Task: estimate the PBE+D3(BJ) result for a 2D slab of orthorhombic TaMoS4 (tantalum molybdenum sulfide) (Pmmn, orthorhombic) (2 layers).
Answer: DOS near EF (about ±0.2 eV) 0.442 states/eV per atom

Q: What does PBE give for the cubic lithium zinc nitride (1 1 0) surface (F-43m, cubic) (5.2 Å film)?
A: The ionisation energy is 4.10 eV.